crystal  space group  method  reflectance (450 nm) [%]  reflectance (550 nm) [%]  reflectance (633 nm) [%]  reflectance (650 nm) [%]
Sc3Zr  No. 44  r²SCAN  58  55  56  55
Ba3Pd4Ag2  No. 12  r²SCAN  43  47  47  47
GaSnS3  No. 4  r²SCAN+rVV10  29  30  25  24
CrNi6Cu  No. 123  r²SCAN  67  71  72  72
Ca3RhAl3Si2  No. 189  r²SCAN  43  50  47  46
VNi4Pd3  No. 139  r²SCAN  70  72  72  72
Zr4AuGeC2  No. 187  r²SCAN  47  52  41  41
Nb2RuB2  No. 71  r²SCAN  54  53  55  56
ScIr2PdB  No. 123  r²SCAN  47  55  55  54
Ta4GeC2N  No. 187  r²SCAN  50  55  54  54
YHf2Cu4Si4  Immm  r²SCAN  50  50  53  53
Hf2Ni3IrSi4  No. 115  r²SCAN  49  48  48  48
AgAl3  No. 59  r²SCAN  84  82  81  81
RhPt3  No. 123  r²SCAN  72  76  77  77
Cu3SeS  No. 186  r²SCAN  24  21  13  11
Ba2Ru4Ge3As  No. 38  r²SCAN  40  41  38  38
Mg5Ag  No. 155  r²SCAN  88  88  87  87
Mg7In2Ga  No. 156  r²SCAN  77  74  70  68
Ta2Pd9Ag  No. 123  r²SCAN  60  63  63  63
Sr2Ir  No. 12  r²SCAN  42  40  41  42
Ag2Au6Ge  No. 65  r²SCAN  58  77  83  84
Sr2MgPd4Ge3  No. 115  r²SCAN  45  61  63  63
Y2NiAs2  No. 194  r²SCAN  37  41  42  40
Pt2SbTe3  No. 164  r²SCAN+rVV10  62  62  58  58
Y6Sb3TeSe2  No. 12  r²SCAN+rVV10  33  29  24  23
Nb2ZnIn  No. 139  r²SCAN  49  48  50  51
Au5Ge2Sb2  No. 12  r²SCAN  58  61  61  61
Mg2PtCu3  No. 166  r²SCAN  58  62  73  74
NbFe4Zn  No. 216  r²SCAN  52  60  56  56
TaFe4Ag  No. 216  r²SCAN  49  60  57  57
Ba2AlGe  No. 38  r²SCAN  44  40  40  40
Ta3VMo4  No. 123  r²SCAN  54  53  55  56